First-principles data

Calculations on I8 Pt3 (space group P4_12_12, no. 92) with rev-vdW-DF2 yield a shortest I-Pt interatomic distance of 2.625 Å.